Computed values

r²SCAN predicts that TaCoNiIr [Pmmm, #47] has a cell volume per atom of 13.0 A^3/atom.

r²SCAN gives SrZnGaAl2 [I4mm, #107] a spectral position of the reflectivity minimum of 450 nm and a reflectance at the dip of 56 %.

r²SCAN gives LaYGaSn [Amm2, #38] a ρλ figure of merit along the worst transport axis of 165 ×10⁻¹⁶ Ω m².

r2SCAN shifted to the HSE06 gap predicts that gadolinium oxycarbonate [Ama2, #40] has an E_onset (direct absorption, α = 1/μm) of 6.22 eV, a computed optical absorption onset relative to Eg of 0.25 eV, an E_onset (direct absorption, α = 10/μm) of 6.54 eV, an α_dir(589 nm) of 0.00 per μm and an ideal solar cell efficiency for a 0.5 μm thick absorber with direct absorption only of 0.0 %.

HSE06 gives BiIn2Se4 [I4/m, #87] a highest Bi on-site moment magnitude within atom-centered spheres of 0.38 Bohr magnetons.

r2SCAN+rVV10 gives GdSeAt [Pmmn, #59] an enthalpy of formation of -1.78 eV atom⁻¹.

r²SCAN gives MgFePt2 [P4/mmm, #123] a Fe-site μ_spin magnitude (incl. SOC) of 3.39 Bohr magnetons.

r²SCAN gives MnPd3Au6 [P-1] a N(EF) with SOC of 0.31 per eV per atom.

r2SCAN+rVV10 gives LaTe2O5Br [I4/mmm] an EFG Vzz (La) of -4.33 ×10²¹ V/m², a ηQ(La) of 0.00, a magnitude of e²qQ/h at the La site of 21.6 MHz, a frequency of the uppermost La NQR line of 4.62 MHz, an EFG Vzz (Br) of -6.44 ×10²¹ V/m² and a ηQ(Br) of 0.43.

r²SCAN gives Zr11Co4Ga9 [Cmmm] an enthalpy of formation of -0.54 eV atom⁻¹.

r²SCAN gives MnNi2Pt [I-4m2, #119] a net spin moment of 0.00 Bohr magnetons per atom.

r2SCAN+U predicts that K2Mn(PO4)2 [P-3] has an energy above hull (E_hull) of 0.0 meV/atom and a D_calc of 2.94 g cm⁻³.

r²SCAN gives YAlF6 [Fm-3m, #225] an energy above hull (E_hull) of 43 meV/atom, an atomisation energy per atom of 5.76 eV atom⁻¹ and a D_calc of 3.04 g cm⁻³.

r²SCAN predicts that Sc3NiAg [Fmmm, #69] has an average QTAIM atomic volume of Sc of 13.2 Å^3, an average QTAIM atomic volume of Ni of 27.4 Å^3 and an average QTAIM atomic volume of Ag of 30.9 Å^3.

r²SCAN predicts that Ta5Nb6Pd [Immm, #71] has a reflectance (λ = 450 nm) of 53 %, a reflectance (λ = 550 nm) of 62 %, a reflectance (λ = 633 nm) of 64 % and a reflectance (λ = 650 nm) of 64 %.

r²SCAN predicts that NbW5 [Cmmm] has an average QTAIM atomic volume of Nb of 13.3 Å^3 and an average QTAIM atomic volume of W of 16.8 Å^3.

r²SCAN gives FeCo7 [Cmmm, #65] a B0 of 207 GPa.

r²SCAN gives SrRhSn [C2/m, #12] an EFG Vzz (Sr) of -5.04 ×10²¹ V/m², a ηQ(Sr) of 0.53, a magnitude of e²qQ/h at the Sr site of 37.2 MHz, a frequency of the uppermost Sr NQR line of 6.06 MHz, an EFG Vzz (Rh) of 8.64 ×10²¹ V/m² and a ηQ(Rh) of 0.13.

r2SCAN+rVV10 gives K2BeSiSe4 [Fddd, #70] a ΔE(VB1–VB2) of 0.00 eV.

r2SCAN shifted to the HSE06 gap gives TlOs(SO4)2 [C2/m, #12] a computed optical absorption onset relative to Eg of 0.32 eV, an E_onset (direct absorption, α = 10/μm) of 3.23 eV, an α_dir(589 nm) of 0.00 per μm and an ideal solar cell efficiency for a 0.5 μm thick absorber with direct absorption only of 7.0 %.

r²SCAN predicts that Cr5Si3 [I4/mcm] has an ε″ (interband, 3 eV) of 17 and an ε″ (interband, 5 eV) of 9.3.

r²SCAN predicts that Hf2RuGa2 [P4/mbm] has a plasma energy ħω_p of 2.49 eV, a vF,rms of 3.36 ×10⁵ m/s, a product of electrical resistivity ρ and carrier mean free path λ of 30.5 ×10⁻¹⁶ Ω m², a smallest intraband plasma frequency of 1.74 eV, a maximum plasma frequency of 3.53 eV and a resistivity–mean free path product along the best axis of 17.3 ×10⁻¹⁶ Ω m².

r²SCAN predicts that YSc3Mg3 [P6_3/m, #176] has a shear modulus μ of 23.9 GPa, a Young's modulus E of 61.3 GPa, a lateral contraction ratio ν of 0.28, a D_calc of 2.80 g cm⁻³, an inverse volume compressibility of 47.3 GPa and an elastic anisotropy (universal index) of 0.33.

r2SCAN+rVV10 predicts that YSc2Te4 [Cmcm, #63] has an enthalpy of formation of -1.48 eV atom⁻¹.